Computed values

Calculations on nickel disilicide (Fm3̄m) (fluorite-type structure, in shear on (001) along [100], other stresses relaxed) with DFT-r2SCAN yield a lowest phonon frequency (over a small supercell's wavevectors without the translations, negative if imaginary, at 17.5% shear strain) of 2.67 THz.
Calculations on ZrS2 (P-3m1) (1T polytype, in shear on (0001) along [2-1-10], other stresses relaxed) with r2SCAN+rVV10 (remark: the indices depend on the axes' setting, which may be turned 180° about c from the usual one) yield a lowest phonon frequency (over a small supercell's wavevectors without the translations, negative if imaginary, at 7% shear strain) of 1.69 THz.
With DFT-r2SCAN, we obtain for zirconia (P2₁/c) (baddeleyite structure, axes a < b < c, β = 99°, in tension along [001], other stresses relaxed) a lowest phonon frequency (over a small supercell's wavevectors without the translations, negative if imaginary, at 7.5% tensile strain) of 2.95 THz.
Calculations on niobium trialuminide (I4/mmm) (D022 structure, in tension along [111], other stresses relaxed) with DFT-r2SCAN (remark: past the first instability in r2SCAN) yield a lowest phonon frequency (over a small supercell's wavevectors without the translations, negative if imaginary, at 15% tensile strain) of -1.14 THz.
Calculations on ZnS (F-43m) (in shear on (111) along [11-2], other stresses relaxed) with DFT-r2SCAN yield a lowest phonon frequency (over a small supercell's wavevectors without the translations, negative if imaginary, at 49% shear strain) of 1.69 THz.